DFT results

## Y2Ga3 (space group Fdd2, #43)
DFT-r2SCAN results
reflectance dip wavelength: 400 nm
reflectance at the dip minimum: 46 %